The (10-10) facet of MoVC2 (space group P-3m1) (slab thickness = 9.9 Å) was studied in PET-OMat-S (machine-learned potential), where its surface energy σ equals 2.00 J/m².
Within HISS, the (10-11) facet of Ag4Sn2Se5 (space group R-3m) (slab thickness = 7.2 Å) (remark: doubtful: it includes the strain energy of another functional's geometry) is found to have a surface energy σ of 0.12 J/m².
The (010) facet of Sc5ZrN6 (space group C2/m) (slab thickness = 4.8 Å) was studied in r²SCAN, where its surface energy σ equals 3.16 J/m².
The (11-20) facet of SrMg2Pt (space group R3m) (slab thickness = 6.9 Å) was studied in r2SCAN+SOC (remark: doubtful: it includes the strain energy of another functional's geometry), where its surface energy σ equals 0.76 J/m².
The (100) facet of Co4Ni5 (space group I4/mmm) (slab thickness = 14.7 Å) was studied in SOGGA (remark: doubtful: it includes the strain energy of another functional's geometry), where its surface energy σ equals 2.94 J/m².
The (11-20) facet of Sc2ZrO (space group P6_3/mmc) (slab thickness = 6.3 Å) was studied in GGA-PBEsol, where its surface energy σ equals 1.56 J/m².
Within LDA, the (11-20) facet of ordered In0.25Al0.75P0.75Sb0.25 (space group R3m) (slab thickness = 10.1 Å) (remark: doubtful: it includes the strain energy of another functional's geometry) is found to have a surface energy σ of 0.78 J/m².
Within HISS, the (101) surface of RhPd4Zn5 (space group P4/mmm) (11.9 Å film) (remark: doubtful: it includes the strain energy of another functional's geometry) is found to have a surface energy σ of 1.80 J/m².
Within HSE12, the (100) surface of FeCu8 (space group I4/mmm) (7.6 Å film) (remark: not the ground state; doubtful: it includes the strain energy of another functional's geometry) is found to have a surface energy σ of 1.49 J/m².
The (110) surface of Pd5Ge (space group C2/m) (8.9 Å film) was studied in HISS (remark: doubtful: it includes the strain energy of another functional's geometry), where its surface energy σ equals 1.32 J/m².
Within PET-OMat-S (machine-learned potential), the (100) facet of MoPtNi2 (space group I4/mmm) (slab thickness = 3.7 Å) is found to have a surface energy σ of 2.34 J/m².
Within PET-OMAD-S (machine-learned potential), the (100) facet of SnHg3Se4 (space group I-42m) (slab thickness = 9.4 Å) is found to have a surface energy σ of 0.33 J/m².